hexagonal NiAs(10-11) on orthorhombic LaAsTe(101)
functional: r2SCAN+rVV10
remark: this method failed a lab check: work of separation
work per unit area to separate the interface into two free surfaces: 0.691 J m⁻²

rhombohedral PrAlO3(10-11) on TiO2(101) [P42/mnm]
functional: r2SCAN+rVV10
work per unit area to separate the interface into two free surfaces: 2.11 J m⁻²
shortest nearest-neighbour distance across the interface: 1.83 Å
dipole-induced potential shift at the interface: -0.170 eV

zircon-type ZrSiO4(100) on tetragonal MgF2(110)
functional: r2SCAN+rVV10
work per unit area to separate the interface into two free surfaces: 0.771 J m⁻²
shortest nearest-neighbour distance across the interface: 2.12 Å
dipole-induced potential shift at the interface: -0.846 eV

orthorhombic ZrTe5(010) on fcc Cu(100)
functional: r2SCAN+rVV10
work per unit area to separate the interface into two free surfaces: 0.996 J m⁻²
shortest nearest-neighbour distance across the interface: 2.43 Å
ΔΦ (film relative to the substrate): -0.117 eV

trigonal SrZn2P2(0001) on trigonal CdAs2O6(10-10)
functional: r2SCAN+rVV10
work per unit area to separate the interface into two free surfaces: 0.818 J m⁻²
shortest nearest-neighbour distance across the interface: 1.65 Å
dipole-induced potential shift at the interface: -1.58 eV

tetragonal TaO2(100) on cubic BAs(110)
functional: r2SCAN+rVV10
remark: this method failed a lab check: work of separation
work per unit area to separate the interface into two free surfaces: 1.35 J m⁻²

cubic Mg2Sn(110) on fluorite CaF2(110)
functional: r2SCAN+rVV10
work per unit area to separate the interface into two free surfaces: 0.722 J m⁻²
shortest nearest-neighbour distance across the interface: 2.01 Å
dipole-induced potential shift at the interface: 3.15 eV

monoclinic As2Te3(001) on rhombohedral GeSb2Te4(0001)
functional: r2SCAN+rVV10
work per unit area to separate the interface into two free surfaces: 0.314 J m⁻²
shortest nearest-neighbour distance across the interface: 3.36 Å
dipole-induced potential shift at the interface: 0.0891 eV